- Ba(O2)3 (C2/c): r2SCAN meta-GGA maximum local moment m_max 0.47 Bohr magnetons, saturation magnetization 0.41 T, magnetic energy difference ΔE = E_other − E_FM (lowest-energy other order) 2 meV per magnetic atom
- WCl3 (P63/mcm): r2SCAN+U+rVV10 volume 25.2 Å³ per atom
- CoRu2B (Pnma), (100) surface: r2SCAN meta-GGA specific surface energy 2.71 J/m^2
- Os2AgB3 (P-3m1): r2SCAN+rVV10 mass density 13.37 g/cm³, energy above the convex hull of competing phases 42 meV per atom, cohesive energy of the solid 6.73 eV per atom, DOS at E_F 0.21 per eV per atom
- Pb4HfMo3O15 (P21): r2SCAN+U volume 15.1 Å³ per atom
- MgAl2Si4C6 (P-3m1), carriers: holes: PBEsol, with the gap widened to HSE06's electronic dielectric constant with a scissor shift to the HSE06 band gap 6.7, total (electronic + ionic) dielectric constant with the gap shifted to that of HSE06 14.2
- Rb2GaAlSn4 (C2): r2SCAN meta-GGA E_f -0.17 eV per atom
- Lu6TcO12 (R-3): r2SCAN meta-GGA E_f -3.36 eV per atom